{"formula": "Ni2AgCu5", "sg": "C2/m", "case": "-2% biaxial strain in the (010) plane", "xc": "PBEsol", "spin polarization around the Fermi energy [%]": -7.38, "highest spin magnetic moment among all atomic sites [Bohr magnetons]": 0.116, "⟨σ_∥⟩ (tension positive) [GPa]": -5.574}
{"formula": "MoHfSr2O6", "sg": "Fm-3m", "case": "in the unit cell of Ba2HfMoO6", "xc": "PBEsol", "spin polarization around the Fermi energy [%]": 45.57, "highest spin magnetic moment among all atomic sites [Bohr magnetons]": 0.933}
{"formula": "RbTlRuF6", "sg": "F-43m", "xc": "SOGGA11", "spin polarization around the Fermi energy [%]": -100, "highest spin magnetic moment among all atomic sites [Bohr magnetons]": 1.502}
{"formula": "ordered RhCoHgAl0.75Ga0.25", "sg": "P-43m", "case": "under 3 GPa", "xc": "r2SCAN", "spin polarization around the Fermi energy [%]": -26.91, "highest spin magnetic moment among all atomic sites [Bohr magnetons]": 1.511}
{"formula": "Ni2Au3Ca", "sg": "P6/mmm", "xc": "r2SCAN+rVV10", "spin polarization around the Fermi energy [%]": -43.06, "highest spin magnetic moment among all atomic sites [Bohr magnetons]": 0.287}
{"formula": "Co6UGe6", "sg": "P6/mmm", "case": "uniaxial strain ε = +2.4% along [11-20]", "xc": "PBEsol", "spin polarization around the Fermi energy [%]": 28.61, "σ (uniaxial, tension positive) [GPa]": 5.611}
{"formula": "Pd5MnLi4", "sg": "P4/mmm", "xc": "r2SCAN", "remark": "not the ground state", "spin polarization around the Fermi energy [%]": -8.94, "Voigt–Reuss–Hill shear modulus [GPa]": 37.94, "VRH-averaged elastic modulus E [GPa]": 99.81, "elastic stiffness constant C11 [GPa]": 121.1, "elastic stiffness constant C12 [GPa]": 71.32, "elastic stiffness constant C13 [GPa]": 75.07}
{"formula": "BiTi2LaO6", "sg": "I4mm", "xc": "PBEsol", "spin polarization around the Fermi energy [%]": 30.98, "highest spin magnetic moment among all atomic sites [Bohr magnetons]": 0.317}
{"formula": "Mn2Ni3Au3", "sg": "Pmmm", "xc": "SOGGA11", "remark": "doubtful", "spin polarization around the Fermi energy [%]": 21.04}
{"formula": "Sn4Rh5CoZr4", "sg": "Pm", "xc": "PBEsol", "spin polarization around the Fermi energy [%]": 4.93, "highest spin magnetic moment among all atomic sites [Bohr magnetons]": 0.678}
{"formula": "ordered La2Zr1.5Ti0.5BiSb", "sg": "C2", "xc": "r2SCAN", "remark": "doubtful", "spin polarization around the Fermi energy [%]": -23.49, "highest spin magnetic moment among all atomic sites [Bohr magnetons]": 1.637}
{"formula": "CoRu4V5", "sg": "P4/mmm", "xc": "r2SCAN", "spin polarization around the Fermi energy [%]": 69.69, "highest spin magnetic moment among all atomic sites [Bohr magnetons]": 1.506}